Computed values

When the gas-phase dissociative electron attachment e⁻ + GeF4(OH2) → GeF3(OH2) + F⁻ is calculated with B2GP-PLYP-D3(BJ)//ωB97X-D3(BJ) (remark: not checked against measurements), the thermochemical threshold energy at 0 K is 1.86 eV.